{"compound": "KNbO5Si", "space_group": "#15", "method": "HSE06", "calculated direct band gap [eV]": 4.36, "calculated E_gap with SO coupling [eV]": 4.28}
{"compound": "Br9Cs3Mn2Sn", "space_group": "#164", "method": "HSE06", "calculated direct band gap [eV]": 3.40, "calculated E_gap with SO coupling [eV]": 2.88}
{"compound": "LaRb3Sm2Te6", "space_group": "#12", "method": "r2SCAN+rVV10", "remark": "4f levels left out", "calculated direct band gap [eV]": 2.15}
{"compound": "C14H9F3N4O", "space_group": "#2", "method": "HSE06", "calculated direct band gap [eV]": 3.50, "calculated E_gap with SO coupling [eV]": 3.36}
{"compound": "C18H18Br2N2O2", "space_group": "#2", "method": "HSE06", "calculated direct band gap [eV]": 4.44, "calculated E_gap with SO coupling [eV]": 4.42}
{"compound": "IrSe2F", "space_group": "P3m1", "method": "HSE06", "calculated direct band gap [eV]": 2.45, "calculated E_gap with SO coupling [eV]": 1.62, "calculated lowest direct bandgap including spin-orbit interaction [eV]": 2.20}
{"compound": "NpPu2Rb3Te6", "space_group": "#12", "method": "HSE06", "calculated direct band gap [eV]": 2.02}
{"compound": "C24H30Cd2N2O10", "space_group": "#2", "method": "HSE06", "calculated direct band gap [eV]": 5.34, "calculated E_gap with SO coupling [eV]": 5.33}